| formula | symmetry | method | formation energy referenced to the I41md phases of Ga2Se3 and Al2Se3 [meV atom⁻¹] |
|---|---|---|---|
| AlGaSe3 | Cc | hybrid DFT (HSE06) | 1.755 |